DD-PBE0 on HSE06 geometries run on zinc-blende GaAs, point defect Cl_As, charge +1, spin 1/2, about C3v symmetry, nucleus: As with 4 Ga at 2.45 to 2.46 Å, 8.39 Å from the atom with the most spin, mean of 6 alike (remark: this charge is never the stable one; the isotropic part lacks core polarization) finished: isotropic part of the ⁷⁵As hyperfine interaction = 10.8 MHz, axial hyperfine interaction parameter b for ⁷⁵As (where A∥ = a + 2b) = 0.33 MHz